We ran r2SCAN on MgSc2Sn (P4/mmm) and found that its volume is 22.2 Å³/atom.
We ran r2SCAN on Hg$_{2}$Cd$_{2}$SSe$_{3}$ (P3m1, no. 156) and found that its minimum optical phonon frequency ω$_{min}$ at the Γ point (imaginary modes negative) is 19.93 1/cm.
We ran TASK on CaAgSb (F-43m) and found that its calculated smallest valence-to-conduction band gap at the same k-point is 1.091 eV.
When TaLi$_{3}$Te$_{4}$ (P$\bar{4}$3m, no. 215) is calculated with r2SCAN, the volume is 36.4 Å³/atom.
We ran rVV10 on LaV2Si2C (P4/mmm) and found that its formation enthalpy is -0.55 eV per atom.
When BaIr (R-3m) (at 8 GPa) is calculated with r2SCAN+SOC (remark: doubtful), the net magnetic moment μ is 0.00 μB per atom.
We ran r2SCAN on Sn$_{2}$Co (I4/mcm, no. 140) and found that its formation enthalpy is 0.11 eV per atom.
When monoclinic Cu$_{2}$GeS$_{3}$ (+1.5% biaxial strain in the (010) plane, other dimensions held) is calculated with PET-OMat-S (machine-learned potential), the minimum optical phonon frequency ω$_{min}$ at the Γ point (imaginary modes negative) is 60.34 1/cm.